## fluorinated monoclinic HfO₂(1̄11) with 18.3 × 10¹⁴ F atoms/cm², one impact of a neutral 25 eV Ne atom, target at 0 K, bombarded at normal incidence, line of incidence 1.14 Å from F (1.0 Å above the surface) and 1.30 Å from Hf (0.5 Å deep), depth zero at the highest host atom, negative on the vacuum side
r²SCAN molecular dynamics results
remark: one trajectory, not a mean
ΔE_pot(t = 0.8 fs): 0.00 eV
ΔE_pot(t = 5 fs): 0.16 eV
ΔE_pot(t = 9.3 fs): 1.93 eV
ΔE_pot(t = 13.9 fs): 5.60 eV
ΔE_pot(t = 19.1 fs): 3.99 eV
ΔE_pot(t = 24.7 fs): 9.93 eV